Relaxed structures from a DFT study of interstitial Cr in SiC (P63mc)

They can include metastable forms and reference structures, such as a clean host or a free molecule. Learned potentials proposed many of the starting structures, and made any amorphous part.

A periodic cell (C48CrSi48, charge -4), relaxed in DD-RSH-CAM with forces of up to 0.12 eV/Å left:
97
Lattice="0 0 10.0772 9.2335 5.3309 0 0 10.6619 0" pbc="T T T"
Si 4.571 2.64 0.029
Si 0.005 5.337 0.025
Si 3.068 5.34 0.026
Si 6.152 5.324 0.025
Si 9.211 5.319 0.008
Si 1.538 8.05 0.028
Si 4.624 8.002 0.026
Si 7.737 7.971 0.027
Si 6.157 10.651 0.027
Si 7.685 13.33 0.025
Cr 1.534 0.886 1.262
C 4.637 2.678 1.908
C 6.122 5.319 1.909
C 3.076 5.363 1.909
C 1.537 7.979 1.905
C 4.642 7.982 1.908
C 7.678 8.004 1.903
C 6.182 10.645 1.909
C 9.232 10.692 1.907
C 7.668 13.306 1.908
C 1.548 2.803 1.96
C 9.106 5.257 1.966
C 3.199 10.602 1.963
Si 3.1 1.792 2.539
Si 4.589 4.445 2.523
Si 7.668 4.429 2.522
Si 1.534 4.46 2.519
Si 3.086 7.129 2.52
Si 6.164 7.086 2.521
Si 9.206 7.113 2.535
Si 1.528 9.749 2.536
Si 4.629 9.762 2.519
Si 7.717 9.77 2.52
Si 6.144 12.415 2.523
Si 9.218 12.457 2.521
C 3.083 1.781 4.434
C 4.598 4.442 4.428
C 7.649 4.416 4.427
C 1.536 4.49 4.424
C 3.083 7.121 4.426
C 6.161 7.093 4.427
C 9.225 7.11 4.43
C 4.657 9.748 4.424
C 1.537 9.764 4.43
C 7.708 9.771 4.426
C 6.145 12.423 4.427
C 9.223 12.451 4.427
Si 1.536 2.688 5.002
Si 4.606 2.66 5.048
Si 3.07 5.346 5.05
Si 9.213 5.319 5.002
Si 1.537 8.007 5.048
Si 4.631 7.994 5.05
Si 7.703 7.99 5.048
Si 3.096 10.649 5.001
Si 6.164 10.648 5.05
Si 0.004 5.343 5.05
Si 6.145 5.318 5.051
Si 7.678 13.324 5.051
C 1.535 2.679 6.885
C 4.615 2.666 6.934
C 3.076 5.337 6.939
C 6.146 5.329 6.941
C 9.221 5.323 6.885
C 1.537 7.993 6.935
C 4.62 7.991 6.939
C 7.69 7.996 6.935
C 3.088 10.652 6.885
C 6.159 10.659 6.939
C 9.229 10.667 6.94
C 7.687 13.321 6.941
Si 1.538 0.888 7.539
Si 0.007 3.547 7.568
Si 3.066 3.547 7.568
Si 6.15 3.552 7.584
Si 1.537 6.224 7.584
Si 4.614 6.22 7.585
Si 7.704 6.213 7.568
Si -0.001 8.895 7.569
Si 3.075 8.896 7.568
Si 6.159 8.882 7.584
Si 4.604 11.545 7.568
Si 7.693 11.549 7.585
C 1.547 0.896 9.294
C 3.085 3.583 9.448
C 7.671 6.212 9.446
C 3.097 8.871 9.448
C 9.229 8.909 9.448
C 4.644 11.544 9.448
C 9.215 14.2 9.446
C 6.14 3.546 9.474
C 1.538 6.24 9.473
C 4.615 6.222 9.471
C 6.172 8.876 9.472
C 7.694 11.55 9.471
Si 1.54 2.687 10.076
Si 3.097 10.654 10.076

A periodic cell (C48CrSi48, charge -3, net moment 1 μB), relaxed in DD-RSH-CAM with forces of up to 0.15 eV/Å left:
97
Lattice="0 0 10.0772 9.2335 5.3309 0 0 10.6619 0" pbc="T T T"
C 9.223 5.341 1.836
C 1.537 7.994 1.834
C 3.088 10.675 1.831
C 1.536 2.674 1.868
C 4.618 2.678 1.873
C 3.075 5.331 1.874
C 6.144 5.337 1.871
C 4.616 8.001 1.87
C 7.686 8.005 1.874
C 6.161 10.668 1.874
C 9.227 10.661 1.87
C 7.688 13.331 1.864
Si 3.074 1.778 2.498
Si 1.532 4.446 2.512
Si 4.611 4.449 2.517
Si 7.694 4.449 2.495
Si -0.001 7.116 2.494
Si 3.066 7.116 2.5
Si 6.147 7.112 2.512
Si 9.229 7.107 2.499
Si 1.539 9.781 2.48
Si 4.609 9.782 2.499
Si 7.692 9.776 2.517
Si 6.153 12.446 2.514
C 1.569 9.796 4.262
C 3.09 1.815 4.381
C 1.53 4.437 4.402
C 7.647 4.444 4.373
C 4.609 4.451 4.405
C 3.071 7.094 4.384
C 6.138 7.116 4.401
C 9.209 7.124 4.383
C 4.644 9.779 4.383
C 7.69 9.775 4.405
C 9.201 12.409 4.372
C 6.162 12.451 4.403
Si 1.531 2.641 5.03
Si 4.626 2.677 5.036
Si 3.065 5.33 5.034
Si 6.142 5.345 5.037
Si 9.15 5.343 5.022
Si 1.495 7.933 5.016
Si 4.586 8.014 5.03
Si 7.679 7.998 5.035
Si 3.131 10.707 4.992
Si 6.162 10.675 5.036
Si 9.231 10.655 5.037
Si 7.723 13.352 5.04
Cr 1.537 9.778 6.245
C 1.536 2.684 6.909
C 4.638 2.69 6.919
C 3.075 5.303 6.916
C 6.127 5.352 6.92
C 4.623 7.997 6.908
C 7.662 8.02 6.917
C 9.229 10.639 6.92
C 6.182 10.68 6.919
C 7.673 13.323 6.92
C 9.116 5.42 6.965
C 1.552 7.862 6.967
C 3.203 10.739 6.951
Si 3.088 3.54 7.533
Si 6.16 3.581 7.538
Si 1.543 6.198 7.538
Si 4.587 6.226 7.531
Si 7.671 6.244 7.539
Si 6.141 8.912 7.532
Si 9.218 8.869 7.533
Si 4.64 11.57 7.535
Si 7.713 11.552 7.537
Si 9.211 14.208 7.533
Si 1.546 0.921 7.565
Si 3.105 8.884 7.571
C 3.082 3.549 9.438
C 6.16 3.573 9.44
C 1.535 6.183 9.44
C 4.599 6.227 9.435
C 7.655 6.246 9.441
C 6.147 8.902 9.438
C 9.224 8.877 9.436
C 4.655 11.58 9.438
C 7.707 11.556 9.44
C 9.227 14.22 9.435
C 1.543 0.9 9.451
C 3.084 8.893 9.454
Si 9.215 5.346 10.023
Si 1.537 7.984 10.022
Si 3.099 10.682 10.027
Si 1.535 2.665 10.059
Si 4.627 2.675 10.061
Si 0.002 5.322 10.06
Si 3.069 5.326 10.061
Si 6.142 5.349 10.06
Si 4.609 8.005 10.061
Si 7.678 8.003 10.061
Si 6.162 10.678 10.061
Si 7.7 13.339 10.053

A periodic cell (C48CrSi48, charge +4, net moment 4 μB), relaxed in DD-RSH-CAM:
97
Lattice="0 0 10.0772 9.2335 5.3309 0 0 10.6619 0" pbc="T T T"
Si 3.077 5.323 0.007
Si 6.155 5.33 0.006
Si 4.61 7.992 0.006
Si 6.151 10.661 0.007
Si 9.228 10.654 0.006
Si 7.696 13.323 0.006
C 1.53 7.866 1.843
C 7.578 8.052 1.843
C 4.715 13.382 1.843
C 1.53 2.624 1.935
C 3.075 5.3 1.894
C 6.167 5.34 1.893
C 4.583 7.996 1.893
C 9.219 10.63 1.893
C 0.021 10.673 1.935
C 3.039 10.671 1.935
C 6.129 10.672 1.894
C 7.71 13.329 1.893
Si 9.029 7.215 2.413
Si 1.531 9.541 2.414
Si 3.264 12.545 2.416
Si 1.531 4.445 2.549
Si 4.634 4.471 2.528
Si 3.088 7.062 2.528
Si 6.104 7.106 2.528
Si 4.617 9.762 2.549
Si 7.661 9.803 2.528
Si 6.19 12.437 2.528
Si 9.207 12.393 2.528
Si 7.68 15.094 2.548
Cr 1.528 0.881 3.374
C 4.601 4.433 4.414
C 1.528 4.461 4.429
C 3.07 7.106 4.415
C 6.149 7.096 4.415
C 9.226 7.1 4.402
C 1.529 9.769 4.402
C 4.629 9.753 4.429
C 7.69 9.765 4.415
C 3.064 12.43 4.404
C 6.141 12.427 4.414
C 9.221 12.437 4.415
C 7.663 15.084 4.429
Si 1.527 2.752 5.115
Si 3.073 5.334 5.054
Si 6.131 5.324 5.054
Si 1.527 7.961 5.053
Si 4.611 7.975 5.054
Si 7.659 8.002 5.054
Si 3.147 10.606 5.115
Si 6.157 10.654 5.054
Si 9.213 10.665 5.055
Si 4.628 13.333 5.054
Si 7.677 13.308 5.054
Si 9.142 15.939 5.114
C 3.075 5.322 6.933
C 6.148 5.329 6.932
C 1.531 7.993 6.931
C 4.606 7.986 6.933
C 7.69 7.988 6.931
C 6.149 10.661 6.933
C 9.221 10.654 6.933
C 4.605 13.318 6.931
C 7.691 13.318 6.932
C 1.53 2.662 6.956
C 3.072 10.653 6.956
C 9.223 15.985 6.956
Si 6.15 3.55 7.559
Si 3.071 3.553 7.579
Si 1.524 6.201 7.558
Si 4.603 6.21 7.575
Si 7.672 6.214 7.577
Si 3.068 8.864 7.577
Si 6.134 8.88 7.558
Si 9.212 8.885 7.577
Si 1.527 11.542 7.57
Si 4.614 11.543 7.578
Si 7.679 11.542 7.575
Si 9.218 14.197 7.577
C 1.531 6.192 9.44
C 6.13 8.889 9.44
C 6.165 14.219 9.439
C 3.072 3.542 9.468
C 4.608 6.212 9.463
C 7.69 6.217 9.468
C 3.064 8.879 9.468
C 9.223 8.873 9.468
C 1.532 11.544 9.458
C 4.605 11.548 9.468
C 7.686 11.544 9.463
C 9.231 14.21 9.468
Si 1.536 7.957 10.038
Si 7.661 8.01 10.038
Si 4.642 13.339 10.039
Si 1.534 2.651 10.07
Si 0.005 10.662 10.07
Si 3.066 10.661 10.07

A periodic cell (C48CrSi48, charge -1, net moment 1 μB), relaxed in DD-RSH-CAM with forces of up to 0.24 eV/Å left:
97
Lattice="0 0 10.0772 9.2335 5.3309 0 0 10.6619 0" pbc="T T T"
Si 4.627 2.672 0.008
Si 6.175 5.343 0.005
Si 1.552 8.001 0.007
Si 4.638 8.006 0.005
Si 7.71 8.004 0.003
Si 0.014 10.655 0.009
Si 3.087 10.659 0.01
Si 6.155 10.676 0.014
Si 7.695 13.338 0.015
C 1.555 2.658 1.875
C 0.018 5.335 1.893
C 3.113 5.346 1.87
C 6.181 5.34 1.891
C 1.551 8.001 1.896
C 4.639 8.009 1.892
C 7.708 8.004 1.893
C 0.013 10.658 1.894
C 3.094 10.659 1.897
C 6.164 10.669 1.898
C 4.634 13.331 1.894
C 7.706 13.337 1.901
Si 0.011 1.775 2.513
Si 1.579 4.442 2.482
Si 4.644 4.449 2.516
Si 0.009 7.112 2.529
Si 3.098 7.12 2.514
Si 6.172 7.115 2.531
Si 1.552 9.775 2.531
Si 4.631 9.779 2.536
Si 7.704 9.781 2.523
Si 3.093 12.437 2.52
Si 6.168 12.444 2.533
Si 7.709 15.109 2.536
C 1.691 4.441 4.313
C 4.694 4.45 4.403
C 6.183 7.124 4.423
C 9.218 7.069 4.398
C 3.12 7.164 4.402
C 1.549 9.766 4.423
C 4.628 9.783 4.426
C 7.654 9.781 4.408
C 3.104 12.404 4.408
C 6.16 12.449 4.425
C 9.22 12.472 4.417
C 7.712 15.11 4.426
Si 1.528 2.511 5.05
Si 4.619 2.678 5.043
Si 3.233 5.421 5.008
Si 1.552 7.984 5.049
Si 6.2 5.35 5.051
Si 4.655 8.023 5.052
Si 7.73 8.016 5.054
Si 0.013 10.642 5.056
Si 3.09 10.645 5.054
Si 6.143 10.681 5.058
Si 9.069 10.747 5.11
Si 7.688 13.346 5.058
Cr 1.51 4.452 6.121
C 6.18 5.347 6.936
C 1.55 8.02 6.93
C 4.641 8.015 6.937
C 7.683 7.99 6.936
C 0.008 10.647 6.941
C 3.082 10.65 6.939
C 6.144 10.68 6.944
C 4.638 13.327 6.926
C 7.682 13.345 6.944
C 1.572 2.564 6.998
C 3.182 5.374 6.958
C 9.135 10.742 7.035
Si 3.13 3.536 7.596
Si 6.162 3.577 7.56
Si 4.649 6.239 7.566
Si 7.716 6.218 7.565
Si 1.541 6.272 7.583
Si 3.1 8.885 7.562
Si 6.167 8.908 7.568
Si 9.199 8.874 7.563
Si 1.548 11.53 7.58
Si 4.607 11.553 7.561
Si 7.669 11.577 7.598
Si 9.231 14.209 7.566
C 0.012 3.557 9.46
C 3.094 3.564 9.474
C 6.162 3.568 9.46
C 1.558 6.228 9.47
C 4.654 6.241 9.46
C 7.717 6.224 9.462
C 0.007 8.88 9.463
C 3.095 8.884 9.461
C 6.173 8.901 9.464
C 1.55 11.526 9.472
C 4.617 11.56 9.46
C 7.678 11.573 9.488
Si 1.551 2.655 10.062
Si 0.003 5.342 10.067
Si 3.11 5.349 10.065

A periodic cell (C48CrSi48, charge -1, net moment 3 μB), relaxed in DD-RSH-CAM with forces of up to 0.23 eV/Å left:
97
Lattice="0 0 10.0772 9.2335 5.3309 0 0 10.6619 0" pbc="T T T"
Si 6.175 5.343 0.003
Si 1.548 8.012 0.017
Si 4.636 8.006 0.003
Si 7.702 8.002 0.01
Si 0.013 10.661 0.005
Si 3.089 10.66 0.007
Si 6.159 10.672 0.01
Si 4.639 13.327 0.018
Si 7.699 13.338 0.011
C 1.554 2.659 1.881
C 0.004 5.344 1.884
C 3.104 5.343 1.879
C 6.177 5.34 1.89
C 1.55 8.011 1.896
C 4.635 8.005 1.89
C 7.702 8 1.891
C 0.013 10.663 1.891
C 3.095 10.66 1.894
C 6.161 10.668 1.895
C 4.638 13.327 1.897
C 7.704 13.341 1.898
Si 0.006 1.778 2.512
Si 1.553 4.447 2.491
Si 4.643 4.444 2.511
Si 7.71 4.451 2.534
Si 0.009 7.121 2.522
Si 3.092 7.124 2.51
Si 6.169 7.114 2.532
Si 1.551 9.782 2.533
Si 4.631 9.776 2.535
Si 7.7 9.777 2.517
Si 3.098 12.436 2.518
Si 6.173 12.441 2.535
C 1.608 4.441 4.318
C 4.679 4.439 4.398
C 0.004 7.137 4.41
C 6.178 7.118 4.424
C 9.226 7.085 4.396
C 3.108 7.152 4.395
C 1.553 9.773 4.425
C 4.631 9.781 4.425
C 7.673 9.774 4.401
C 3.113 12.419 4.407
C 6.169 12.445 4.425
C 7.713 15.111 4.425
Si 1.543 2.567 4.994
Si 3.198 5.392 4.954
Si 9.138 10.713 5.035
Si 6.192 5.343 5.052
Si 1.554 7.991 5.053
Si 4.646 8.014 5.051
Si 7.731 8.015 5.056
Si 0.017 10.654 5.055
Si 3.094 10.654 5.055
Si 6.16 10.676 5.058
Si 4.632 13.333 5.051
Si 7.7 13.338 5.059
Cr 1.562 4.462 6.287
C 6.177 5.341 6.937
C 3.177 5.379 6.936
C 1.547 8.031 6.936
C 4.633 8.012 6.936
C 7.683 7.991 6.94
C 0.003 10.655 6.938
C 3.09 10.65 6.938
C 6.146 10.669 6.941
C 4.655 13.316 6.935
C 7.69 13.35 6.941
C 1.567 2.558 6.967
C 9.134 10.746 6.99
Si 3.153 3.492 7.637
Si 6.17 3.573 7.56
Si 4.656 6.243 7.563
Si 7.714 6.221 7.564
Si 1.51 6.305 7.631
Si 3.097 8.889 7.56
Si 6.165 8.901 7.565
Si 9.189 8.871 7.599
Si 1.549 11.519 7.57
Si 4.617 11.546 7.563
Si 7.665 11.581 7.576
Si 9.231 14.219 7.564
C 0.005 3.557 9.475
C 3.102 3.555 9.495
C 6.165 3.568 9.46
C 1.551 6.237 9.489
C 4.645 6.234 9.459
C 7.715 6.227 9.46
C 0.009 8.886 9.461
C 3.093 8.884 9.46
C 6.17 8.897 9.46
C 1.553 11.534 9.465
C 4.621 11.557 9.461
C 7.679 11.573 9.473
Si 1.548 2.657 10.073
Si 3.102 5.345 10.074
Si 9.227 10.676 10.073
